Calculated properties

Compound	Symmetry	System	experiment	Method	Remark	Result
Cd1 N1 Sb1 Si1(11-20) surface	P3m1, #156	3.9 Å thick film	-	HSE	-	E<sub>vac</sub> − E<sub>CBM</sub> 3.02 eV
SnSSe	P21/m	-	-	LDA	-	effective mass of electrons 0.29 m_e
zircon (ZrSiO<sub>4</sub>)	-	(110)-oriented surface, 7.0 Å thick film	bulk ZrSiO4 (body-centred tetragonal, I41/amd): band gap = 6.5 eV (approximate)	HSE06@PBE	-	calculated VBM–CBM gap 6.22 eV
Ge3 Si1(10-10) surface	P6<sub>3</sub>mc, #186	film thickness: 6.8 Å, termination: H	-	WC	-	E<sub>vac</sub> − E<sub>CBM</sub> 3.35 eV
Cd2SSe	P3m1	Sb substituting for Cd (next to 3 S and 1 Se), 5.56% Sb	-	GGA-PBE	-	cell parameter a 4.308 Å; length of lattice vector c 7.000 Å; average distance from the impurity site to the 4 nearest atoms 2.786 Å; relative change in volume per atom 1.546 %
anatase-type ZrO2	I41/amd	(001) surface, 10.8 Å film	-	LDA	-	E<sub>vac</sub> − E<sub>VBM</sub> 6.28 eV
ilmenite-type zinc metagermanate	R-3, #148	Cr replacing Ge, doped with 25% chromium	-	GGA-PBE	-	net spin magnetisation per cell 2 μ_B; maximum site-projected spin moment 2.023 μ_B
Ir2P	Fm-3m	(111) surface, 6.5 Å film	-	GGA-PBE	-	mean NN distance 2.379 Å; film thickness t from the outermost nuclear positions 4.584 Å; separation of the closest pair of atoms 2.377 Å
C1 In2 S1	R3m, #160	neutral vacancy on the C sublattice, simulation box of 28 atoms	-	GGA-PBEsol	-	average outward breathing displacement of the defect's nearest neighbours 0.012 Å; largest atomic shift in the host crystal 0.774 Å
As1 P1 Ta2(010) surface	Imm2, #44	5.1 Å thick film	-	GGA-PBEsol	-	DOS near E<sub>F</sub> (about ±0.2 eV) 0.940 states/eV per atom
TiN (titanium nitride)	-	(11-20) slab, slab thickness of about 7 Å	-	GGA-PBE	-	E<sub>vac</sub> − E<sub>F</sub> 3.86 eV
Pd3PtGe2Si2	Pm	-	-	GGA-PBEsol	-	DOS near E<sub>F</sub> (about ±0.4 eV) 0.266 states/eV per atom
As5 Ga6 P1	P3m1, #156	-	-	GGA-PBEsol	-	cell parameter a 3.963 Å; length of lattice vector c 19.60 Å
3C-silicon carbide(110) surface	-	film thickness: 7.7 Å, termination: H	-	r²SCAN+D3(BJ)	doubtful: it includes the strain energy of another functional's geometry	γ (relative to bulk and molecular H<sub>2</sub>) 0.135 J/m²
Ga1 N2 Sc1(11-20) surface	P3m1, #156	10.1 Å thick film	-	GGA-PBEsol	-	γ<sub>surf</sub> 1.41 J/m²
orthorhombic zinc monoarsenide(001) surface	-	3.8 Å thick film	-	rev-vdW-DF2	-	E<sub>vac</sub> − E<sub>CBM</sub> 3.88 eV
N3 Ta1 Ti1 W1	P3m1, #156	neutral interstitial O, 24-atom host supercell, chemical potentials taken from the elemental phases	-	GGA-PBEsol	-	formation energy 3.36 eV
Se4 Sn1 Ti1	P3m1, #156	Al replacing Sn, sublattice concentration 1/4	-	rVV10	-	substitution energy -0.93 eV
Cu1 Li2 S4 V1	P-42m, #111	Mo replacing vanadium, sublattice concentration 1/4	-	GGA-PBE	doubtful: it includes the strain energy of another functional's geometry	substitution energy 1.58 eV
zinc-blende GaP	F-43m	-	band gap = 2.2 eV (p-type)	HSE06@PBE	-	calculated VBM–CBM gap 2.25 eV
In3Sb3SeS5Te3	-	sheet	-	GGA-PBEsol	-	E<sub>f</sub> -0.34 eV atom⁻¹
MnPdGe	P-62m	(10-10) surface, 10.0 Å film	-	LDA	-	DOS near E<sub>F</sub> (about ±0.2 eV) 0.522 states/eV per atom; spin polarization P close to the Fermi level -34.34 %; maximum site-projected spin moment 3.248 μ_B
C1 Ge2 Si3	Cm, #8	P replacing C (site 1 of 2), sublattice concentration 1/6	-	optB88-vdW	-	DOS near E<sub>F</sub> (about ±0.4 eV) 0.129 states/eV per atom
PtS2	P-3m1	sheet, 2 layers	-	GGA-PBEsol	-	E<sub>vac</sub> − E<sub>VBM</sub> 5.35 eV